Q: What does rev-vdW-DF2 give for Al(CH₃)₃_ads → Al(CH₃)₂_ads + CH₃_ads on the Rh(111) slab (areal density of preadsorbed CH₃ = 7.0 nm⁻²) (simulation cell of 1.01 nm² in the surface plane) (remark: this method missed its lab check on clean surfaces' barriers; the saddle has no imaginary mode on a rigid slab; the saddle is mainly another motion than the bond's breaking; it binds differently on the clean surface)?
A: The difference in gas-referenced transition-state energy between the covered and clean surfaces (covered − clean) is 2.38 eV.

Task: estimate the optB88-vdW//rev-vdW-DF2 result for the reaction Mo((CH3)3CN)2(N(CH3)2)2* → Mo((CH3)3CN)2(N(CH3)2)* + N(CH3)2* on Mo(110) precovered with 24.0 B per nm² (simulation cell of 1.75 nm² in the surface plane) (remark: the same calculation in rev-vdW-DF2 missed its lab check on clean surfaces' barriers; the search may have missed a lower arrangement of the layer; it binds differently on the clean surface).
Answer: difference in gas-referenced transition-state energy between the covered and clean surfaces (covered − clean) 0.31 eV

Q: What does RPBE//rev-vdW-DF2 give for the reaction CH3OH* → CH3* + OH* on Ru(0001) precovered with 1.9 (EtCp) per nm² (simulation cell of 1.59 nm² in the surface plane) (remark: a structure isn't fully relaxed; it binds differently on the clean surface; the clean surface's cell may differ in width)?
A: The difference in gas-referenced transition-state energy between the covered and clean surfaces (covered − clean) is 0.15 eV.

Task: estimate the RPBE//rev-vdW-DF2 result for the reaction Al(Me-amd)* → Al* + Me-amd* on Al-terminated θ-CuAl2(001) precovered with 8.2 N per nm² (1.46 nm² cell, Me-amd: N,N'-dimethylacetamidinate) (remark: the saddle has no imaginary mode on a rigid slab; the surface itself rearranges; the search may have missed a lower arrangement of the layer; may include a further rebuilding of the surface; the barrier may be too low, as DFT didn't follow the whole path; DFT didn't follow the whole path; it binds differently on the clean surface).
Answer: difference in gas-referenced transition-state energy between the covered and clean surfaces (covered − clean) 0.97 eV

Task: estimate the rev-vdW-DF2 result for the reaction Ir(EtCp)(cod)* + O* → Ir(cod)* + cyclo[C(CH2CH3)(O)CHCHCHCH]* on Ir(111) precovered with 5.0 O per nm² (1.61 nm² cell, cod: 1,5-cyclooctadiene) (remark: this method missed its lab check on clean surfaces' barriers; only an estimate, as no saddle converged; the clean surface's cell may differ in width; DFT didn't follow the whole path; the clean surface's value is doubtful).
Answer: difference in gas-referenced transition-state energy between the covered and clean surfaces (covered − clean) 1.59 eV

Task: estimate the r²SCAN+rVV10//rev-vdW-DF2 result for H loss from adsorbed CH₂CHCH₂ to give CH₂CHCH* and H* on the Co/Si termination of CoSi(100) in the presence of preadsorbed Si (13.7 atoms nm⁻²) (simulation cell of 1.17 nm² in the surface plane) (remark: the same calculation in rev-vdW-DF2 missed its lab check on clean surfaces' barriers; the barrier may be far too high, as the path may not begin at the reactant's lowest pose; the slab's lower magnetic state isn't used).
Answer: difference in gas-referenced transition-state energy between the covered and clean surfaces (covered − clean) 0.54 eV

Q: What does rev-vdW-DF2 give for the decomposition of TiI₄* to TiI₃* + I* over silicon-terminated C54 TiSi₂(111) with additional preadsorbed silicon (8.8 atoms/nm²) (surface cell area 1.36 nm²) (remark: this method missed its lab check on clean surfaces' barriers; the clean surface's value is doubtful)?
A: The difference in gas-referenced transition-state energy between the covered and clean surfaces (covered − clean) is 0.71 eV.

Q: What does rev-vdW-DF2 give for Si₂Cl₆* → SiCl₂SiCl₃* + Cl* on Co-precovered, Si-terminated CoSi₂(111) (2.7 Co/nm²) (simulation cell of 1.12 nm² in the surface plane) (remark: this method missed its lab check on clean surfaces' barriers; DFT didn't follow the whole path; the saddle is mainly another motion than the bond's breaking; it binds differently on the clean surface)?
A: The difference in gas-referenced transition-state energy between the covered and clean surfaces (covered − clean) is -1.40 eV.

Task: estimate the r²SCAN+rVV10//rev-vdW-DF2 result for Cl loss from adsorbed SiHCl₃ to give SiHCl₂* and Cl* on the Ni/Si termination of NiSi(111) in the presence of preadsorbed Si (2.6 atoms nm⁻²) (simulation cell of 1.16 nm² in the surface plane) (remark: the same calculation in rev-vdW-DF2 missed its lab check on clean surfaces' barriers; the clean surface was searched harder than the layer).
Answer: difference in gas-referenced transition-state energy between the covered and clean surfaces (covered − clean) 0.58 eV

Task: estimate the rev-vdW-DF2 result for the reaction MoO2Cl2* → MoO2Cl* + Cl* on Si-terminated tetragonal MoSi2(112) precovered with 7.3 O per nm² (1.24 nm² cell) (remark: this method missed its lab check on clean surfaces' barriers; the layer has a lower arrangement that the search missed; the surface itself rearranges; may include a further rebuilding of the surface; the clean surface's value is doubtful).
Answer: difference in gas-referenced transition-state energy between the covered and clean surfaces (covered − clean) -0.38 eV

Task: estimate the optB88-vdW//rev-vdW-DF2 result for the reaction AlH3(N(CH3)3)* → AlH3* + N(CH3)3* on Al/Ni-terminated NiAl(110) precovered with 3.2 CH2CHCH2 per nm² (simulation cell of 0.94 nm² in the surface plane) (remark: the same calculation in rev-vdW-DF2 missed its lab check on clean surfaces' barriers; only an estimate, as no saddle converged; the clean surface's value is doubtful).
Answer: difference in gas-referenced transition-state energy between the covered and clean surfaces (covered − clean) 0.01 eV

Task: estimate the r²SCAN+rVV10//rev-vdW-DF2 result for the reaction SiH3N(CH3)2* → N(CH3)2* + SiH3* on Si-terminated IrSi(011) (axes b < a < c) precovered with 3.8 PF3 per nm² (simulation cell of 1.57 nm² in the surface plane) (remark: the same calculation in rev-vdW-DF2 missed its lab check on clean surfaces' barriers; only an estimate, as no saddle converged; the clean surface's value is doubtful; it binds differently on the clean surface).
Answer: difference in gas-referenced transition-state energy between the covered and clean surfaces (covered − clean) 2.29 eV